First-principles data

r2SCAN+D3(BJ) run on Bi4Se2S [R-3m], pressurized to 4.5 GPa (remark: without LO-TO splitting) finished: highest-frequency Γ mode without LO–TO splitting = 230 cm⁻¹
PET-OMat-S (machine-learned potential) run on Zr2MnVPt4 [Cmmm] (remark: without LO-TO splitting) finished: highest-frequency Γ mode without LO–TO splitting = 236 cm⁻¹
DFT (PBEsol) run on Li2RaPbSe4 [I-42m], keeping the Li2RaGeSe4 lattice (remark: without LO-TO splitting) finished: highest-frequency Γ mode without LO–TO splitting = 342 cm⁻¹
r2SCAN meta-GGA run on Ag3AuSe2 [R32], -2% [11-20] uniaxial strain (remark: without LO-TO splitting) finished: highest-frequency Γ mode without LO–TO splitting = 202 cm⁻¹